Calculated properties

hexagonal Mo-Co compound MoCo5 (space group No. 189) by DFT-PBEsol → electronic DOS in a window of about ±0.2 eV centered on the Fermi energy 1.067 states/eV per atom, spin polarization near E_F -16.61 %, G_H 131.2 GPa, polycrystalline Young's modulus (Hill) 338.7 GPa, elastic constant C11 443.9 GPa, elastic constant C12 194.3 GPa
Li2PtH6 (space group Fm-3m), Ga substituting for Pt, 1 in 8 by DFT-PBEsol → total spin magnetic moment of the cell 1 μ_B, maximum spin magnetic moment on a single atom 0.101 μ_B
PtAg8 (space group I4/mmm), (001) surface, 8.0 Å film by DFT-PBEsol → electron work function 4.52 eV
hexagonal LiBa2AgP2 (lithium barium silver phosphide) (space group No. 187), (11-20) surface plane, 4.4-Å-thick slab by DFT-r2SCAN → electron affinity 1.69 eV
hexagonal Ti-Co-Ga compound Ti2CoGa3 (space group No. 194) by DFT-r2SCAN → calculated band gap 0.00 eV
monoclinic Nb-W-Mo compound Nb2WMo6(001) surface (space group No. 12), 9.8-Å-thick slab by DFT-HSE06 → electron work function 3.67 eV
tetragonal Y2Ni4Ga3Si (yttrium nickel gallium silicide) (space group No. 115), V_Y (q = 0) defect, 30 atoms/cell by v2-sregTM → electronic DOS in a window of about ±0.4 eV centered on the Fermi energy 0.631 states/eV per atom
monoclinic Ge2HfN8Si3 (space group No. 12), In_Si defect (6-fold site), 1/6 substitution by DFT-HSE06 → calculated HOMO-LUMO energy gap ΔE_HL 0.000 eV
rhombohedral Ge2P2Sr (space group No. 166), S_P defect, 1/14 substitution by rVV10 → energy of substitution -0.58 eV
ZrPdIn2 (space group Cmcm), (001) surface, 3.5 Å film by DFT-r2SCAN → electronic DOS in a window of about ±0.2 eV centered on the Fermi energy 1.504 states/eV per atom
hexagonal SrRhAs (strontium rhodium arsenide) (space group No. 194), (11-20) surface plane, 6.2-Å-thick slab by DFT-PBEsol → electron work function 3.23 eV
Sc2Pd2Ga (space group Immm), (001) surface, 11.5 Å film by DFT-r2SCAN → electron work function 2.74 eV